DFT results

formula	symmetry	system	method	remark	result
VPdPt	Pmmn	-	r²SCAN	-	volume 14.3 Å³ per atom
MgCdTe2	Cm	-	PET-OMat-S (machine-learned potential)	-	volume 35.4 Å³ per atom
Ag2InBr5	Cmcm	-	GGA-PBEsol	-	electron effective mass 0.32 electron masses
KBiNb2O6	I-42m	-	MACE-MPA-0 (machine-learned potential)	-	formation energy -2.21 eV per atom
In5Te6	C2/m	-	r²SCAN	-	lattice constant a 7.486 Å; lattice constant b 12.94 Å; lattice constant c 7.506 Å; density 6.495 g/cm³; mean distance to the nearest neighbour 3.009 Å; β of the conventional cell 109.6 °
SrSb4O6Br2	I4/mmm	+1.5% biaxial strain in the (001) plane	HSE06+D3	-	computed band gap 0.84 eV
PdPtSe2O6	P-1	-	rev-vdW-DF2	-	volume 15.2 Å³ per atom
GaAl6P7	R3m	-	GGA-PBEsol	-	formation energy -0.55 eV per atom
FeCoPd6	P4/mmm	-1.5% biaxial strain in the (001) plane	GGA-PBEsol	-	density of states within about 0.2 eV of the Fermi level 1.305 states/eV per atom; spin polarisation near the Fermi level -62.41 %; largest spin moment on one atom 3.184 μB; magnetocrystalline anisotropy (positive for an easy axis) -0.006 meV/atom; magnetocrystalline anisotropy per volume (positive for an easy axis) -0.074 MJ/m³; orbital moment of the most magnetic element 0.072 μB
TiVO3	Pm-3m	-	WC	not the ground state	magnetic moment 0.60 μB per atom
MgBi2O4	C2/m	-	optB88-vdW	-	computed band gap 1.75 eV
CuGeF4	C2/c	at 3 GPa	optB86b-vdW	-	magnetic moment 0.17 μB per atom
LaIr2GeSi	I4mm	-	GGA-PBEsol	-	lowest optical phonon at the zone centre (negative if imaginary) 109.7 cm⁻¹
Ta3MoN2	P3m1	-1.5% biaxial strain in the (0001) plane	HISS+SOC	-	density of states within about 0.2 eV of the Fermi level 0.407 states/eV per atom; energy relative to the unstrained cell 3.760 meV/atom; mean in-plane stress, positive in tension -2.463 GPa
Ni3AgCu2Au2	R3m	-	LDA	-	density of states within about 0.2 eV of the Fermi level 0.861 states/eV per atom
KVSe2	P63/mmc	-	SG4	-	elastic Debye temperature 343.9 K